Computed values

O-site Cl adjacent to O-site F in monoclinic O2Zr (No. 14) (charge +1, spin 1/2, on the O site with 3 Zr at a mean 2.09 Å and the O site with 3 Zr at a mean 2.09 Å, about C1 symmetry) was studied in DD-PBE0 on HSE06 geometries, where its total spin population on the Cl atoms equals 0.02 electrons, its total spin population on the F atoms equals 0.04 electrons, its total spin population on the O atoms equals 0.24 electrons and its total spin population on the Zr atoms equals 0.70 electrons.

La-site Sn in hexagonal La2O3 (net spin 0 μB at charge -1 and 1 μB at charge -2, in a metastable form at charge -1) was studied in DD-r2SCAN (remark: one charge is never the lowest (negative U); one vibration describes it poorly; the host also self-traps holes; from an extrapolated curve; such barriers missed their lab check, and real ones can be far lower), where its Marcus hole-capture barrier, q = -2 equals 1.89 eV.

Within r2SCAN+rVV10, O3 adsorbed on Cu(100), with half a layer of Cl in fourfold hollows (c(2×2)) (coverage 0.99 per nm², reacted: split into O2 (unbound) and O (on Cu), 1 O-O bond opened) (remark: not checked against measurements; other products may be lower) is found to have a reactive adsorption energy from the gas (negative if exothermic) of -1.50 eV.

the reaction Al(CH3)2Cl* → Al(CH3)2* + Cl* on Al-terminated RuAl(100) precovered with 1.9 chd per nm² (1.61 nm² cell, chd: 1,3-cyclohexadiene) was studied in RPBE//rev-vdW-DF2, where its activation energy from the adsorbed reactant equals 0.49 eV and its transition-state level on the energy profile, with the gas-phase reactant as zero equals 0.00 eV.

Sn on Ga's site with added H near the interface of amorphous HfO2 on amorphous InGaZnO4 (2.4 Å into the amorphous InGaZnO4 from interface 2) was studied in HSE06 (remark: one site in one model; not checked against measurements), where its dissociation energy for release of a free H atom, E_F = E_VBM of a-InGaZnO4 equals 5.39 eV, its binding energy of H relative to a free H atom (positive if bound), Fermi level at midgap of amorphous InGaZnO4 equals 4.08 eV and its hydrogen binding energy (positive when bound, relative to the free atom) for E_F at the bottom of the conduction band of amorphous InGaZnO4 equals 2.76 eV.

An ordered monolayer of the sulfonic acid C8H18O3S (R-SO3H → RSO3* + ½ H2, R = octyl) on bare NiAl(110) (4.33 molecules per nm², 1 per cell) was studied in BEEF-vdW on rev-vdW-DF2 geometries (remark: not checked against measurements), where its ΔE_rxn per molecule (vs uncoated surface + gas, negative if favourable) equals -2.18 eV and its work function of the bare surface equals 4.93 eV.

Si-site Zr in Si2Ti (No. 63) (the lowest of the inequivalent sites, rich limits set by the pure elements or spontaneous vacancies, ignoring other compounds) was studied in optB86b-vdW on r2SCAN geometries (remark: not checked against measurements), where its heat of solution of bulk zirconium at the Ti-rich limit equals 0.09 eV and its heat of solution of bulk zirconium at the Si-rich limit equals 0.94 eV.

Random substitution of nickel by chlorine in Al3Ni2 (No. 164) (6.0 per 100 lattice sites, or 15% of the Ni sites, atoms at rest, averaged over directions) was studied in LDA + Kubo-Greenwood on PBEsol geometries (remark: the lattice partly rebuilt itself on relaxing), where its ρ_res equals 151 micro-ohm cm and its ratio of residual resistivity ρ_0 to defect content equals 25 μΩ cm per % of sites.

A Si atom (in C4H12NSi; bonded to 2 H and N, and to O of the surface) of the adsorbed product of the step SiH2(NEt2)2 → SiH2(NEt2)* + NEt2* on bare monoclinic HfO2(-111) (coverage 0.76 per nm²) was studied in PBEsol ΔSCF on r2SCAN+rVV10 geometries (remark: not checked against measurements; the product may have lower forms), where its Si 2p3/2 core-level shift (CLS) vs. gas-phase BDEAS Si bonded to 2 H and 2 N equals 0.69 eV.

An O atom (bonded to 4 In at 2.16 to 2.32 Å) in a-InGaO (In:Ga = 3:1) (defect-free, quenched sample 6) was studied in LAK on r2SCAN geometries (remark: such values missed their lab check; a learned potential made the glass), where its ¹⁷O quadrupole coupling C_Q (eQV_zz/h) equals 2.51 MHz.

Within r2SCAN, Al-site Li in AlMo3 (No. 223) (rich limits set by the pure elements or spontaneous vacancies, ignoring other compounds) (remark: not checked against measurements) is found to have a heat of solution of bulk lithium at the Mo-rich limit of 1.14 eV and a heat of solution of bulk lithium at the Al-rich limit of 2.17 eV.

Al-site Re in AlSc (No. 221) (rich limits set by the pure elements or spontaneous vacancies, ignoring other compounds) was studied in RPBE on r2SCAN geometries (remark: not checked against measurements), where its heat of solution of bulk rhenium at the Sc-rich limit equals -0.96 eV and its heat of solution of bulk rhenium at the Al-rich limit equals -0.09 eV.

adsorbed Ti cluster of size n = 4 on Rh(111) (lowest form found, unreacted with the surface) was studied in PBEsol (remark: the same calculation in r2SCAN+rVV10 missed its lab check; rests on an intact structure that is metastable against reacting with the surface), where its E_2 + E_2 − E_N (adsorbed clusters, N the total number of atoms) equals -0.59 eV.

Within LAK with a full core hole on r2SCAN geometries, an O atom (neighbours Ga at 1.79 Å (which has 4 O), Ga at 1.80 Å (4 O)) in a-GaZnO (Ga:Zn = 1:1) (defect-free, quenched sample 8, rearranged to a lower form, 1 eV broadening, energy scale calibrated to ZnO's measured peak) (remark: such values missed their lab check; a learned potential made the glass) is found to have an E_peak (O K-edge XAS, peak 5 of 6) of 545.0 eV and an E_peak (O K-edge XAS, peak 6 of 6) of 547.4 eV.

Al-site Pd in wurtzite AlN (charge -3, no free-carrier scattering, averaged over directions) was studied in HSE06 (partly with r2SCAN force constants) + T-matrix and Boltzmann transport (remark: the same calculation in r2SCAN missed its lab check on dopants that give free carriers; the defect's scattering is probably a little low; from a small supercell, whose images affect the defect strongly; rough, as an atom is too loosely held to be harmonic), where its defect concentration n_d that lowers κ_L by 10% at room temperature equals 2.5e+18 per cm³ and its defect concentration n_d that lowers κ_L by 50% at room temperature equals 3.4e+19 per cm³.

Within r2SCAN ΔSCF on r2SCAN+rVV10 geometries, a C atom (bonded to 2 H, C and Zn; one of 2 alike) of intact adsorbed ZnEt2 on hydroxylated (111)-oriented MgO slab with 13.1 bridged OH groups per nm² (coverage 1.09 per nm²) (remark: its lab check passed, but had no case like this) is found to have a C 1s binding energy (referenced to the vacuum level of the adsorbate-free surface, calibrated to one measured line) of 286.75 eV.

A Ru atom (bonded to 4 O) of intact adsorbed RuO4 on H–Si(110) (one Si–H bond per top-layer atom) (coverage 0.80 per nm²) was studied in r2SCAN on r2SCAN+rVV10 geometries (remark: at best metastable, as a reacted form is lower; a bond of the surface opens), where its Bader effective charge of ruthenium in the ground state equals 1.88 e.

an isolated N adatom on clean β-Si3N4(0001) was studied in HSE06+D3(BJ)//r2SCAN+rVV10 (remark: not checked against measurements; the surface is metastable, as it has a lower form), where its adsorption energy relative to the free atom (negative = bound) equals -3.521 eV.

Si3H8 on EtCp-covered Co/Si-terminated CoSi(100) (1.9 EtCp per nm²) (1.56 nm² cell) was studied in RPBE//rev-vdW-DF2 (remark: the same calculation in rev-vdW-DF2 missed its lab check on clean surfaces; it may split as it lands), where its adsorbate binding energy (negative = attractive) equals -1.25 eV.

Within HSE06, C on Al's site next to Hf on Al's site in α-Al2O3 (R-3c) (charge +1, spin 1/2, about C3 symmetry, nucleus: O with 4 Al at 1.84 to 2.00 Å, 3.86 Å from the atom with the most spin, mean of 3 alike) (remark: this charge is never the stable one) is found to have a ¹⁷O Fermi contact term of -6.31 MHz, a ¹⁷O dipolar hyperfine coupling T (A∥ = a_iso + 2T) of -0.79 MHz, a ¹⁷O C_Q of 2.64 MHz, an EFG asymmetry (V_xx − V_yy)/V_zz of 0.56, a spin density integrated over the atom's Voronoi cell of 0.005 electrons and a spin-up minus spin-down s occupation in the atom's PAW sphere of 0.001 electrons.

Within harmonic transition-state theory on optB88-vdW//rev-vdW-DF2, the reaction Co(iPr-dad)2* → Co(CH3CH(CH3)NCHCNCH(CH3)CH3)(iPr-dad)* + H* on Si-terminated CoSi2(111) precovered with 5.4 Cl per nm² (1.49 nm² cell, iPr-dad: 1,4-diisopropyl-1,4-diazabutadiene) (remark: the same calculation in rev-vdW-DF2 missed its lab check on clean surfaces' barriers; the barrier may be too high, as the path starts above the reactants' lowest state; may be too fast, as any rise to the separated fragments isn't counted) is found to have a lg(k_fwd/s⁻¹) at 200 °C of 2.1, a lg(k_fwd/s⁻¹) at 300 °C of 4.1 and a lg(k_fwd/s⁻¹) at 400 °C of 5.5.

Within r2SCAN on HSE06 geometries, F on O's site next to Y on Hf's site in HfZrO4 (Pc) (polar orthorhombic phase, Hf and Zr in alternate (001) planes, charge +1, spin 1/2, on the O site with 2 Hf and 1 Zr at a mean 2.11 Å, about C1 symmetry, nucleus: O with 2 Zr at 2.09 to 2.16 Å and 1 Hf at 2.16 Å, 2.73 Å from the atom with the most spin) (remark: a lower, rearranged state exists; in a test radical the isotropic part was over 25% off the all-electron value) is found to have a ¹⁷O Fermi contact term of -9.18 MHz and a ¹⁷O dipolar hyperfine coupling T (A∥ = a_iso + 2T) of -8.55 MHz.

Within HSE06, an O vacancy with added 2 H near the interface of amorphous HfO2 on amorphous SiO2 (5.5 Å into the amorphous HfO2 from interface 1) (remark: one site in one model; a lower structure may be missing; the passivant doesn't stay bonded at the defect; not checked against measurements) is found to have an E_bind (>0 if bound) with respect to 2 separate H_i at 3.8 Å inside a-HfO2, E_F at the a-HfO2 valence-band maximum of -0.16 eV and an E_b (positive = bound) vs. 2 isolated interstitial H atoms 3.8 Å into a-HfO2, E_F at midgap of a-HfO2 of -0.16 eV.

Within RPBE//r2SCAN+rVV10, the etch step (*Ge)GeCl3 + HCl(g) → *GeH + GeCl4(g) (HCl breaking the last Ge-Ge back bond) on Ge(111):H (1 H per top Ge) (1.25 nm² cell) (remark: not checked against measurements) is found to have a ΔE_ads prior to reaction (< 0 when bound) of 0.04 eV, an overall reaction energy (isolated reactants to isolated products) of -0.09 eV, a reaction energy before product desorption (relative to isolated reactants) of 0.06 eV and an energy required to desorb the volatile reaction product of -0.15 eV.